Calculated properties

According to HSE06 on r²SCAN geometries, an O atom (bonded to 1 Ga and 2 Zn; 3.42 Å from the defect) at interstitial H (charge +1; as a hydroxyl; nearest metals Ga at 2.4 Å, Zn at 2.4 Å, Ga at 3.0 Å, Zn at 3.1 Å and Zn at 3.5 Å) in amorphous Ga-Zn oxide (Ga:Zn = 1:1) (remark: such values missed their lab check; a learned potential made the glass; the sign means little, as η is near 1) has a ¹⁷O QCC (C_Q) of 4.50 MHz.
At the DD-RSH-CAM level, Ti at the B position (Ti(B)) in Al7BN8 (Cm) (atomically ordered alloy) (remark: less sure for a partly filled d or f shell; a charge may not be stable; the carriers may be the host's own; this method missed its lab check) shows a (3-/-) thermodynamic transition level above the valence band edge of 5.82 eV and a (3-/-) thermodynamic transition level below the conduction band edge of 0.08 eV.
According to PBEsol on r²SCAN geometries, Si hopping between interstitial positions in NbC (Fm-3m) (remark: not checked against measurements; the ideal crystal is unstable in this method) has a 3D migration barrier of 3.00 eV and a solution energy at the highest saddle point, relative to bulk Si of 9.06 eV.
At the LAK on r²SCAN geometries level, a Zn atom (bonded to 4 O; 3.86 Å from the defect) at an O vacancy holding one H (charge -1; as H on metal; the missing O was bonded to 2 In and 2 Zn; nearest metals Zn at 1.9 Å, In at 2.1 Å, Zn at 2.7 Å, In at 3.0 Å and Ga at 3.2 Å) in a-InGaZnO (In:Ga:Zn = 1:1:2) (remark: such values missed their lab check; a learned potential made the glass; metals trap two of the electrons, and in HSE06 such forms are almost never as stable as charge +1) shows a ⁶⁷Zn quadrupolar coupling constant C_Q of 43.8 MHz.
According to HSE06 ΔSCF, an O atom (bonded to 2 Si at 1.69 to 1.73 Å and 1 Al at 1.92 Å; 5.0 Å from the defect's centre; 2.6 Å into the amorphous SiO2 from the interface) at an O vacancy (charge +2; 0.5 Å into the amorphous Al2O3 from the interface) in a stack of amorphous Al2O3 on amorphous SiO2 (remark: atoms' shifts narrowly missed their lab check; one small model of the interface; includes a wider rearrangement of the stack) has an O 1s CLS vs. the same atom with the defect absent of 2.33 eV.
According to PBEsol ΔSCF on HSE06 geometries, an O atom (bonded to 2 Si at 1.63 to 1.64 Å with an angle of 126°; 2.7 Å from the defect's centre; 1.1 Å into the amorphous SiO2 from the interface) at an O vacancy with added N (charge -1; 1.7 Å into the amorphous SiO2 from the interface) in a stack of amorphous SiO2 on amorphous InGaZnO4 (model 2) (remark: atoms' shifts narrowly missed their lab check; one small model of the interface; includes this model's interface dipole) has an O 1s core-electron binding energy shift (ΔCEBE), zeroed at the interior average of the amorphous InGaZnO4 film without the defect of 0.67 eV, an oxygen 1s chemical shift excluding final-state screening, referred to the average photoemission line inside the amorphous InGaZnO4 film without the defect of -0.75 eV and an O 1s binding energy shift arising from final-state effects, relative to the average line inside the amorphous InGaZnO4 in the absence of the defect of 1.42 eV.
According to a mean-field microkinetic model on rev-vdW-DF2 (worse than guessing on published processes), Ru growth on Ru(10-11) by thermal ALD with sequential pulses of Ru(η6-ethylbenzene)(η4-1,3-cyclohexadiene) and H2O (doses: 10 Pa for 2 s then 100 Pa for 10 s, with 5 s purges, PhEt: ethylbenzene, chd: 1,3-cyclohexadiene) (remark: this model missed its lab check; the model has no sink for the precursor's carbon, so any that stays limits growth; by-products leave only because the model's crowding weakens their binding; self-limited growth) has a net Ru growth per cycle at 400 °C of 2.9 atoms/nm².
According to HSE06 (partly with r²SCAN force constants) + T-matrix, Al at the In position (Al(In)) in GaInZnO4 (R3m) (ordered structure, neutral charge state) (remark: not checked against measurements; the real, disordered material conducts heat much less well) has a lowest resonant phonon-scattering frequency, sharp or broad, from the scattering phase shifts of 4.2 THz.
At the rev-vdW-DF2 level, atomic H adsorbed on Si-terminated TaSi2(10-12) precovered with 17.7 Ta per nm² (1.53 nm² cell) (remark: the layer has a lower arrangement that the search missed) shows a shortest interfacial H–Ta bond, adsorbate H to surface Ta of 1.96 Å.
At the DFT-PBEsol level, Zr at the Ru(0001)/Ta-terminated WC-type TaN(0001) coincidence interface (1 solute per 1.01 nm², 16:13 surface unit cell match, twist angle 13.9°, TaN strain 2.2% and 2.2%) (remark: the same calculation in r2SCAN missed its lab check; an idealized interface, with no sites tried inside the TaN; the conductor would break within itself first) shows a Rice-Wang change in work of separation per solute atom, solute on the TaN fracture surface (negative if embrittling) of 0.58 eV.
According to DFT-PBEsol, Re4 cluster on Al(111) (putative global minimum, including any reaction with the surface) (remark: the same calculation in r2SCAN+rVV10 missed its lab check; includes a reaction with the surface) has a cluster binding energy per atom vs. separated adatoms on the surface (positive = bound) of 2.63 eV, an energy per atom above the bulk-metal reference of 1.07 eV and a per-atom atomization energy of the supported cluster, to free atoms and the bare surface of 7.72 eV.
According to r²SCAN on HSE06 geometries, Pd at the Al position (Pd(Al)) in wurtzite AlN (charge +1, spin 1, about C3v symmetry, nucleus: Al with 4 N at 1.87 to 1.89 Å, 3.18 Å from the atom with the most spin, mean of 6 alike) (remark: the isotropic part lacks core polarization) has an isotropic hyperfine parameter a for ²⁷Al of -0.58 MHz and a ²⁷Al dipolar hyperfine coupling b (A_∥ = a_iso + 2b) of 0.79 MHz.
According to r²SCAN+rVV10, the etch step *NiCl + *Cl → NiCl2(g) (the Ni is an adatom, and takes Cl from the terrace) on Ni(111) at a terrace loading of 1.2 Cl/nm² (0.83 nm² surface cell) (remark: not checked against measurements; a higher saddle may lie on the way; the open-shell product is less sure) has a highest overall barrier between any state and a later state, with the desorption step counted of 3.20 eV.
According to DFT-r2SCAN, Mo at the Pd position (Mo(Pd)) in Pd2Si (P-62m) (lowest of the nonequivalent sites, elemental-reference or zero-vacancy-energy bounds for the rich limits, equilibrium with other compounds disregarded) (remark: not checked against measurements) has a defect formation energy of dissolved Mo, Pd-rich chemical potentials, bulk Mo reference of 1.74 eV and a defect formation energy of dissolved Mo, Si-rich chemical potentials, bulk Mo reference of 0.70 eV.
At the RPBE on r²SCAN geometries level, Fe solute in AlRh (Pm-3m) (chemical potentials bounded by the elemental phases or spontaneous vacancy formation, competing compounds not considered) (remark: the same calculation in r2SCAN missed its lab check) shows an equilibrium activation energy for diffusion by the Al vacancy mechanism, relative to its most stable site (Rh-rich limit) of 2.42 eV and an activation energy for Al-vacancy-mediated diffusion at equilibrium under Al-rich conditions, referenced to the most stable site of 5.92 eV.
According to r²SCAN on HSE06 geometries, Cu at the La position (Cu(La)) in A-type La2O3 (Q = +2, S = 1, ~C1) (remark: a lower, rearranged state exists) has a total spin-up minus spin-down population of the Cu atoms of 0.00 electrons, a total spin-up minus spin-down population of the La atoms of -0.02 electrons and a total spin-up minus spin-down population of the O atoms of 2.02 electrons.
At the ωB97M-V//ωB97X-D3(BJ) level, gaseous Cu(OH)(iPr-amd) (name: (N,N'-diisopropylacetamidinato)(hydroxo)copper) (remark: not checked against measurements) shows a vertical ionization potential of 7.53 eV, an adiabatic ionisation energy of 7.30 eV and a vertical electron detachment energy of the rearranged anion of 3.04 eV.
According to DFT-r2SCAN, an O atom (bonded to 1 In, 1 Ga and 2 Zn; 3.95 Å from the defect) at interstitial H (charge +1; as a hydroxyl; nearest metals Zn at 2.4 Å, Zn at 2.4 Å, Zn at 2.6 Å, Ga at 2.8 Å and Zn at 2.8 Å) in a-InGaZnO (In:Ga:Zn = 1:3:6) (remark: such values missed their lab check; a learned potential made the glass; includes a lasting rearrangement of the glass) has a ¹⁷O QCC (C_Q) of -4.37 MHz and an electric field gradient asymmetry parameter of 0.86.
At the optB86b-vdW on r²SCAN geometries level, Rh diffusion by exchange with a vacancy in NbB2 (P6/mmm) (on the Nb sublattice, in a pair with one Nb vacancy) (remark: not checked against measurements) shows a solute–vacancy binding enthalpy at 0 K (positive when the pair is bound) of -0.03 eV.
At the ωB97M-V/SMD//B3LYP-D4 with 12 explicit outer waters level, the aqueous half-reaction [TeO2F3(OH)]²⁻ + 2 H⁺ + 2 e⁻ ⇌ [TeOF3(OH)]²⁻ + H2O (remark: the method's mean absolute error on like measurements is 0.19 V) shows a standard electrode potential relative to the standard hydrogen electrode (SHE) of 1.11 V.
According to TASK on r²SCAN geometries, the P42/mnm phase of SnO2 in which bromine substitutes for 1.04% of the oxygen atoms (5.7×10²⁰ dopants per cm³) (neutral dopant superlattice, r2SCAN cell parameters of the undoped host, mm2 (C_2v) symmetry at the dopant, SOC excluded) (remark: the same calculation in HSE06 missed its lab check; another form is close in energy, and other methods may prefer it) has a cc component of the optical mass tensor for undoped host bands rigidly filled to the same electron density of 0.317 m0 and an in-plane (⊥ c) electron optical mass for the rigid-band host at equal carrier concentration of 0.383 m0.
According to rev-vdW-DF2 on r²SCAN+rVV10 geometries, the reaction Si-O + HF → Si-F + H-O of one molecule with one Si-O bond in a-CaMgSi2O6 (a single typical 1.65 Å bond between the attacked Si (bound to 4 O) and the leaving O (bound to 2 Si, bond angle 121°)) (remark: not checked against measurements; a learned potential made the glass; other bonds change too; the search is unsure in glasses with a metal) has an initial-state energy (molecule next to the bond) referenced to the free gas and the bare glass of -0.63 eV.
According to HISS, extra O atom at an interstitial site near the amorphous Al2O3/amorphous InGa3Zn2O8 interface (4.4 Å from interface 1 on the a-InGa3Zn2O8 side, q = +2: 1 In + 2 O neighbours, q = -2: 1 Ga + 1 In + 1 Zn neighbours) (remark: one site in one model; a metastable level in HSE06; the defect moves or rebonds away from this site; its depth differs with its charge; the same calculation in HSE06 missed its lab check) has a thermodynamic charge-state transition energy (0/-1) measured from the valence band top of amorphous InGa3Zn2O8 of 2.68 eV and a thermodynamic charge-state transition energy (-1/-2) measured from the valence band top of amorphous InGa3Zn2O8 of 1.76 eV.
At the rev-vdW-DF2 on r²SCAN+rVV10 geometries level, the reaction Al-O + H2 → Al-H + H-O of one molecule with one Al-O bond in a-Al3O3N (one typical 1.79 Å Al–O bond, bonded neighbours: 2 O and 2 N for the target Al, 3 Al for the outgoing O, whose back-bonds lie at 119° and 139° to the bond) (remark: barely checked against measurements; a learned potential made the glass; other bonds change too; probably about 0.2 eV too low, to judge by coupled cluster on molecules; the search is unsure in glasses with a metal; includes the molecule's move from another atom, where it may react more easily; the attacked bond doesn't fully break) shows an activation energy relative to the molecule's lowest-energy state next to the bond of 1.48 eV.
According to r²SCAN+rVV10, one Ar atom in amorphous hydrogenated silicon with 10 at.% hydrogen content (simulated as H12Si108) (at one cell's bottleneck, in a ring of 11 Si atoms, centred 2.18 Å from the nearest atom of the undisturbed glass, closest contact Ar to Si 2.61 Å, at the transition state) (remark: a learned potential made the glass) has a net Bader charge of the argon atom of -0.17 e, a Δr_max of the host atoms of 0.62 Å and a strain energy stored in the glass of 1.51 eV.
According to RPBE//rev-vdW-DF2, the reaction SiH3CH3* → SiH2CH3* + H* on Si-terminated Mo3Si(110) precovered with 7.4 Br per nm² (1.35 nm² cell) (remark: the layer rearranges into a higher form than its reference, and a lower one may exist; the reactant is unbound in this method, so this means little) has a barrier height from the adsorbed reactant to the transition state of 1.82 eV.
According to DFT-PBEsol, an adsorbed Pt monomer on compressively strained W(110) (1.5%, biaxial) (remark: the same calculation in r2SCAN+rVV10 missed its lab check on metal adatoms) has an adatom adsorption energy, E_ads = E(slab+atom) − E(slab) − E(atom) of -7.106 eV.
According to PBEsol on HSE06 geometries, Na on Ga's site in zinc-blende GaAs (F-43m) (charge -1, spin 1/2, about C3v symmetry, nucleus: Ga with 4 As at 2.44 to 2.46 Å, 2.44 Å from the atom with the most spin, mean of 3 alike) has a spin density integrated over the atom's Voronoi cell of 0.006 electrons.
According to DFT-PBEsol, tetragonal (P42/nmc) ZrO2:Gd with Gd at a cation-site fraction of 12.5% and compensating V_O at an O-site fraction of 3.12% (Zr28Gd4O62 SQS supercell, one configuration, matched to the polar phase's (001) plane at 0% biaxial strain, own lowest-energy orientation) (remark: the same calculation in r2SCAN+rVV10 missed its lab check; a more distorted form of the stress-free polar phase is lower; the tetragonal cell is distorted, and is tetragonal only on average) has a total energy relative to the ferroelectric orthorhombic (Pca2_1) film of -25.2 meV per formula unit.
According to r²SCAN+rVV10, the ligand transfer F* + AlCl(CH3)2 → CH3* + AlFCl(CH3), which hands CH3 to a top Zr atom (originally bonded to 5 F and 3 O; already with 2 CH3 in place of as many F) on m-ZrO2(-111) fluorinated to 18.0 F per nm² (1.33 nm² surface cell) (remark: a surface atom is also pulled from its site; the starting surface has a lower form; the surface is metastable, as it has a lower form) has a length of the C–Zr bond formed in the reaction, in the product geometry of 2.19 Å.
At the DD-PBE0 on HSE06 geometries level, vanadium at the Sn position in rutile SnO2 (charge 0, spin 1/2, about D2h symmetry, nucleus: Sn with 6 O at 2.05 to 2.10 Å, 3.69 Å from the atom with the most spin, mean of 4 alike) shows a spin density integrated over the atom's Voronoi cell of 0.000 electrons.
At the HSE06+rVV10 on r²SCAN+rVV10 geometries level, Re adatom on a free-standing 1T-TiS2 monolayer with a nearest-neighbour S divacancy across the layer, one vacancy in the top and one in the bottom face (remark: not checked against measurements; the empty opening is metastable; assumes that the spin changes freely; a lower state that displaces an atom of the sheet isn't counted) shows a barrier to cross the sheet from its most stable binding site of 1.47 eV.